DFT results

MoReS3Se (space group P3m1) | vdW-DF-C09 | magnetic moment per atom: 0.0 μB per atom
Fe6TeSe5 (space group R3) | DFT (r2SCAN) | magnetic moment per atom: 0.0 μB per atom
Pr3Tl (space group Pm-3m), constrained to the La3Tl lattice | DFT (PBE) | magnetic moment per atom: 2.1 μB per atom [experimental value: unstrained Pr3Tl (Pm-3m): saturation moment per atom = 0.563 μB (approximate value, per Pr atom)]
VZrSe4, 2D sheet | DFT (PBE) | magnetic moment per atom: 0.2 μB per atom
K2Ti7Mn2O19 (space group C2/m) | PBE+U | magnetic moment per atom: 0.0 μB per atom
L12 PdCo3 | DFT (PBE) | magnetic moment per atom: 1.4 μB per atom
NiO, 2D sheet, biaxially strained in plane by -2% | PW91 | magnetic moment per atom: 0.5 μB per atom
Li3TiFe4O8 (space group P-1) | DFT (r2SCAN) | magnetic moment per atom: 0.0 μB per atom
Fe3Mn6GeSi2 (space group P-3m1), -2.25% biaxial strain in the (0001) plane, other dimensions held | DFT (PBEsol) | magnetic moment per atom: 0.5 μB per atom
Cr2WMoN4 (space group Pmm2) | DFT (PBE) | magnetic moment per atom: 0.3 μB per atom
CuCrTe2 (space group P-4m2) | DFT (PBEsol) | magnetic moment per atom: 0.8 μB per atom
BaMnGe (space group P4/nmm), -0.8% biaxial strain parallel to (001) | DFT (PBE) | magnetic moment per atom: 0.0 μB per atom
Co2TaGe2 (space group Pbcm) | DFT (PBE) | magnetic moment per atom: 0.0 μB per atom
KCr3O8 (space group C2/m), under uniaxial strain of -1% in the [001] direction | DFT (PBE) | magnetic moment per atom: 0.2 μB per atom
MnNiF4 (space group Cmmm) | hybrid DFT (HSE06) | magnetic moment per atom: 0.5 μB per atom
Li4Nb3Mn3Te2O16 (space group Cm), under uniaxial strain of +1.2% in the [010] direction | DFT (PBE) (remark: not the ground state) | magnetic moment per atom: 0.5 μB per atom
rutile-type CoF2 | RPBE (remark: not the ground state) | magnetic moment per atom: 1.0 μB per atom
SbFeO2F2 (space group C2/c), +2% biaxial strain in the (100) plane | DFT (PBEsol) | magnetic moment per atom: 0.0 μB per atom
Zr3Mn8Si (space group P3m1), under uniaxial strain of -2.4% in the [0001] direction | DFT (PBEsol) | magnetic moment per atom: 0.0 μB per atom
LiSr2Co3O6 (space group Fmmm) | PBE+U | magnetic moment per atom: 0.0 μB per atom
Sb2MnFeO6 (space group R3), under uniaxial strain of +3% in the [0001] direction, other dimensions fixed | DFT (PBEsol) | magnetic moment per atom: 0.1 μB per atom
Na2Mn3VO8 (space group R-3m) | RPBE+U | magnetic moment per atom: 0.9 μB per atom
VWSSe3 (space group P3m1), +3% biaxial strain in the (0001) plane | DFT (r2SCAN) | magnetic moment per atom: 0.2 μB per atom
Pb2FeNbO6 (space group P4/mmm) | DFT (PBEsol) | magnetic moment per atom: 0.3 μB per atom